β-MoB2 (R-3m), Zn substituting for Mo, 1 in 8 by DFT-HSE06 -> substitution energy 2.95 eV